Computed values

one Nb adatom on free-standing monolayer h-BN with a tetravacancy (one N and its three neighbours removed) with O substituted at all 6 rim sites | HSE06+rVV10 on r2SCAN+rVV10 geometries (remark: the same calculation in r2SCAN+rVV10 missed its lab check) | Eb at the lowest-energy site, relative to the free atom (positive = bound) 0.77 eV | ΔE at the most stable site, relative to an adatom on the defect-free sheet 0.15 eV
added Ti atom in a-Ru37Ta37N26, relaxed from the largest voids, mean over sites | PBEsol on r2SCAN geometries (remark: not checked against measurements; a learned potential made the glass) | dissolution energy relative to bulk Ti -1.09 eV
second intermediate in the aqueous cleavage of the Si-Ge bond of SiH2(GeH3)-GeH3 (a cluster model of SiGe) by F⁻ with NH4⁺, 3 further explicit waters, etchant at 1 mol/L, its parts already together, direct path with no adduct; at this point: with the bond broken and a new group on the center | B3LYP-D4/C-PCM | distance between the central Si and the leaving Ge 4.253 Å
amorphous In-Ga-Zn oxide (In:Ga:Zn = 1:3:2), Ga atom (bonded to 4 O at 1.82 to 1.89 Å) (the 3rd highest in coupling of 3 such), defect-free, quenched sample 1 | HSE06 on r2SCAN geometries (remark: such values missed their lab check; a learned potential made the glass) | ⁷¹Ga quadrupolar coupling constant C_Q 17.1 MHz
gaseous Ni(CO)3(OH2), name: aquatricarbonylnickel | PBE0-D3(BJ)//ωB97X-D3(BJ) (remark: not checked against measurements) | vertical electron affinity (VEA) 0.45 eV | adiabatic electron affinity EA_ad (anion fragments into a weakly bound complex) 1.39 eV | VDE (fragmented anion, loosely held together) 1.67 eV
gaseous WO(OMe)⁺, cation of: methoxooxotungsten | ωB97M-V//ωB97X-D3(BJ) (remark: a ground state's spin is unsure) | lowest-energy spin multiplicity 3
α-In2Se3-type monolayer of Ga2S3 in its polar form, the polar form is taken with its fourfold metal below and sixfold above, doped by two symmetric gates, carriers at 300 K, atoms held fixed | LDA (remark: not checked against measurements; rough if the carriers fill a light pocket) | Fermi level (VBM set to zero) when doped with 10×10¹³ holes per square centimetre -54 meV | Fermi level (VBM set to zero) when doped with 3×10¹³ holes per square centimetre 3 meV | Fermi level (VBM set to zero) when doped with 1×10¹³ holes per square centimetre 39 meV | EF − E_CBM at an electron doping of 1×10¹³ cm⁻² -15 meV | EF − E_CBM at an electron doping of 3×10¹³ cm⁻² 30 meV
Au in Fm-3m, freestanding [110]-oriented nanowire, 0.48 nm in diameter,, 3 atoms per repeat | r²SCAN (remark: not checked against measurements) | energy per atom relative to the bulk crystal at 0 K 1.174 eV atom⁻¹ | excess energy per unit nominal surface area at 0 K 1.28 J m-2
N vacancy near the interface of Al0.25Ga0.75N strained in-plane to the GaN(0001) lattice, 1.0 Å into the Al0.25Ga0.75N from interface 1, the Ga face, (0001), of GaN against Al0.25Ga0.75N, total charge +2, reaction: H in the N vacancy → the vacancy + H on a nearby anion | r2SCAN + harmonic transition-state theory (remark: one path at one site in one model; the products have a lower arrangement; only H's modes are counted; no tunnelling; not checked against measurements) | kinetic isotope effect on the reverse rate constant, kH/kD, at 125 °C 4.1 | kinetic isotope effect on the reverse rate constant, kH/kD, at 400 °C 2.4
H-covered (0001) face of 4H-SiC, reaction AlCH3(g) + H* → AlH(CH3)* (insertion in a surface bond) at a surface Si atom, 0.98 nm² cell | ωB97M-V//r2SCAN+rVV10 (remark: not checked against measurements) | activation energy from the adsorbed state 0.72 eV | relative energy of the transition state (zero = separated reactants) 0.47 eV | reverse barrier relative to an intermediate state 1.67 eV | Ea,overall (largest energy increase from any state to a later one) 0.72 eV
zinc blende GaP, La substitutional on Ga, neutral, 1e20 defects/cm³ | PBEsol (partly with r2SCAN force constants) + T-matrix and Boltzmann transport (remark: the same calculation in r2SCAN missed its lab check; from a small supercell, whose images affect the defect strongly; rough, as an atom is too loosely held to be harmonic) | κL (300 K, defect mass perturbation only) 45.6 W/(m K) | lattice thermal conductivity at 300 K with defect scattering from force-constant changes only 26.6 W/(m K)
the gas-phase reaction Si(CH3)2(N(CH3)2)2 + Si(OCH3)(OSiH3)3 → Si(CH3)2(N(CH3)2)(OSi(OSiH3)3) + N(CH3)3, second reactant: a molecular model of a methoxy group; surface modeled: silica | ωB97M-V//ωB97X-D3(BJ) (remark: not checked against measurements) | enthalpy barrier at 298 K with respect to the free reactants on the singlet potential energy surface 258.7 kJ mol⁻¹
adsorbed C2H4 on Si-terminated NbSi2(10-12) | detailed balance with unit sticking on r2SCAN+rVV10//rev-vdW-DF2 (remark: the same calculation in rev-vdW-DF2 missed its lab check on binding energies) | desorption rate constant at 200 °C, log10(k/s⁻¹) 3.2 | desorption rate constant at 300 °C, log10(k/s⁻¹) 5.7 | desorption rate constant at 400 °C, log10(k/s⁻¹) 7.3
MoO2(NH3)Cl* → MoO2Cl* + NH3* on the Mo/N-terminated β-Mo2N(001) surface | rev-vdW-DF2 (remark: this method missed its lab check; DFT didn't follow the whole path) | activation energy from the adsorbed reactant 0.14 eV
cluster of 2 Mo atoms on Si0.5Ge0.5(100)-2×1 whose dimer atoms are all singly H-terminated, lowest form found, including any reaction with the surface | r2SCAN+rVV10 (remark: this method missed its lab check; an atom lies within the surface; includes the cost of raising sunken adatoms to the surface; it reacts with the surface, and a lower structure may well be missing) | average adatom–adatom binding energy per atom of the cluster, isolated-adatom reference (positive = attractive) 1.11 eV
reaction Ni(CH2CHCH2)(Cp)* → Ni(Cp)* + CH2CHCH2* on Ni-terminated δ-Ni2Si(100) (axes b < a < c) | RPBE//rev-vdW-DF2 (remark: the saddle is mainly another motion than the bond's breaking) | activation energy from the adsorbed reactant 0.14 eV | Ea,app (from the gas-phase reactant) -1.15 eV